rutile tin(IV) oxide [P42/mnm], B(Sn) center by r2SCAN with HSE06 band edges -> (+3/+2) charge transition level above the VBM 0.41 eV, (+3/+2) charge transition level below the CBM 2.43 eV, (0/−1) charge transition level above the VBM 1.58 eV, (0/−1) charge transition level below the CBM 1.26 eV
Ag2MgSiTe4 [I-42m], F(Te) center, growth conditions giving the lowest defect formation energy by r2SCAN+rVV10 with HSE06 band edges -> defect formation energy ΔHD,q (q = +1, EF = EV) 1.69 eV, defect formation energy ΔHD,q (q = -1, EF = EV) 2.96 eV